Computed values

rhombohedral BaTiO3 in R3m
functional: r²SCANh
calculated energy gap: 3.75 eV
experiment: BaTiO3 (P4mm): band gap 3.25 eV

ilmenite-type KSbO3
functional: HSE06 hybrid DFT
calculated energy gap: 4.64 eV

LiLaS2 in Pmmn
functional: HSE06 hybrid DFT
magnetic moment: 0.00 μB per atom

Li2C8(CO3) in P-6
functional: r²SCAN+rVV10
theoretical density: 2.11 g/cm³
formation energy with respect to competing phases: 39 meV/atom
cohesive energy: 6.64 eV atom⁻¹
N(E_F): 0.00 per eV per atom

EuHfO3 in Pnma
functional: DFT (PBEsol)
energy to promote an f electron to empty band states (Hubbard-I limit): 2.7 eV

OsAsSe in P21/c
functional: r2SCAN meta-GGA
theoretical density: 10.68 g/cm³
cohesive energy: 4.80 eV atom⁻¹
experiment: density 10.77 g/cm³ (arsenopyrite type, 298 K, X-ray density)

KAuMoS4 in I-4
functional: r2SCAN meta-GGA
theoretical density: 4.18 g/cm³
cohesive energy: 3.81 eV atom⁻¹

monoclinic FeAsO4
functional: r²SCAN+U
modulus of rigidity (G): 41 GPa
Young's modulus of elasticity: 104 GPa

CoScTe in Pnma
functional: r2SCAN meta-GGA
maximum local moment m_max: 0.63 μ_B
μ_0M: 0.00 T
magnitude of the spin polarization at the Fermi level: 0.0 %
lowest energy among non-FM spin configurations, referenced to FM: -7.8 meV per magnetic atom

Cs2NaCu3F12 in C2
functional: r2SCAN meta-GGA
heat of formation: -2.21 eV atom⁻¹

Li6AlSb3 in Imm2
functional: r²SCAN+rVV10
magnetic moment: 0.00 μB per atom

Li7Zn2Si in Imma, no spin
functional: r2SCAN meta-GGA
cell volume per atom: 16.5 Å³/atom